DFT results

With r²SCAN, we obtain for CaAgTe₂ in P4/mmm an a-axis lattice constant of 4.352 Å, a unit-cell parameter c of 6.136 Å, a ρ_calc of 5.760 g/cm^3 and a ⟨dNN⟩ of 3.068 Å.

With BEEF-vdW, we obtain for MnOsCo₆Ga₄ in I4/mmm a density of states within about 0.4 eV of the Fermi energy of 0.874 states/eV per atom, a DOS spin polarization near EF of 9.29 % and a maximum site-projected spin moment of 2.287 μ_B.

Calculations on Mg₂AgAlS₄ in Fmm2 with r²SCAN yield a V/N of 21.9 Å^3/atom.

Calculations on S in I4/mmm (at 1 GPa) with r2SCAN+D3(BJ) yield a density of states within about 0.2 eV of the Fermi energy of 0.305 states/eV per atom and a Fermi velocity averaged over the Fermi surface of 9.384 10⁵ m/s.